{"formula": "SrHg3Ga", "sg": "I4mm", "xc": "r2SCAN+D3(BJ)", "DOS within ~0.2 eV of EF [states/eV per atom]": 0.425}
{"formula": "ScAuGa", "sg": "P-62m", "xc": "TM", "remark": "doubtful: it includes the strain energy of another functional's geometry", "relative energy vs. the P-6m2 polymorph [meV/atom]": -8.66}